First-principles data

r2SCAN gives IrZrSb [F-43m, No. 216] a heat of formation of -1.11 eV per atom.